- Sn4CuCo2Ni (#12): hybrid DFT (HSE06) calculated energy gap 0.00 eV
- Sn3Se4 (#12), -3% biaxial strain in the (001) plane: hybrid DFT (HSE06) calculated energy gap 0.00 eV
- In3AuSr4 (#25): HSE12 calculated energy gap 0.00 eV
- MgAu3Mn (#11): hybrid DFT (HSE06) calculated energy gap 0.00 eV
- ZnAg2IrSc4 (#166): DFT-LDA calculated energy gap 0.00 eV
- scandium oxybromide (#12): HSE06+D3(BJ) calculated energy gap 4.68 eV
- Cu13Pd2 (#2), +1.5% biaxial strain in the (001) plane: DFT (r2SCAN) calculated energy gap 0.00 eV
- Ga2Mg2O5 (#194), on the lattice of Mg2In2O5: RS-DDH calculated energy gap 3.25 eV